Simulation summary

AlN, Na_Al center, charge +1, spin 3/2, about C3v symmetry, nucleus: N with 3 Al at 1.86 Å and 1 Na at 2.22 Å, 3.49 Å from the atom with the most spin by HSE06 → ¹⁴N HFC principal value A_ii (lowest in magnitude) -0.32 MHz, ¹⁴N A-tensor eigenvalue of intermediate magnitude -0.32 MHz, ¹⁴N HFC tensor principal value of greatest magnitude 13.8 MHz, core polarisation term of the ¹⁴N isotropic HFCC -4.91 MHz
wurtzite GaN (P63mc), Be on Ga's site next to P on N's site, charge 0, spin 1/2, about Cs symmetry, nucleus: N with 1 Be at 1.73 Å and 3 Ga at 1.96 to 1.97 Å, 2.99 Å from the atom with the most spin, mean of 2 alike by HSE06 → ¹⁴N HFC principal value A_ii (lowest in magnitude) 6.72 MHz, ¹⁴N A-tensor eigenvalue of intermediate magnitude 6.74 MHz, ¹⁴N HFC tensor principal value of greatest magnitude 18.4 MHz, core polarisation term of the ¹⁴N isotropic HFCC -3.81 MHz